Task: estimate the r2SCANh result for Sr3Nb2O8 (R-3m).
Answer: theoretical direct gap E_g^dir 5.82 eV, calculated density 4.72 g/cm^3 and formation energy with respect to competing phases 65 meV atom⁻¹

Q: What does HSE give for In₃VO₆ (R-3, rhombohedral)?
A: The theoretical direct gap E_g^dir is 1.74 eV and the theoretical band gap with SOC is 1.73 eV.